Compound; Space group; Functional; Result
ZnSr2TeS5; No. 36; r²SCAN; "electron effective mass for density of states calculations 1.1 m_0; conduction-band effective DOS at 300 K 2.8e+19 cm⁻³; energy separation to the next conduction band 0.42 eV; hole eff. mass 0.48 m_0; hole DOS effective mass 0.74 m_0; valence band effective density of states N_v at 300 K 1.6e+19 cm⁻³"
Cr8FeZn3Se16; No. 160; r²SCAN; "electron effective mass for density of states calculations 0.66 m_0; conduction-band effective DOS at 300 K 1.3e+19 cm⁻³; gap to the next-higher conduction band in the same spin channel 0.04 eV; opposite-spin CB edge relative to the overall CB minimum 0.09 eV; hole eff. mass 3.4 m_0; hole DOS effective mass 2.2 m_0"